Simulation summary

## TiNiPdPt [I-4m2, tetragonal]
DFT-r2SCAN results
states at Fermi level with spin-orbit coupling: 0.57 per eV per atom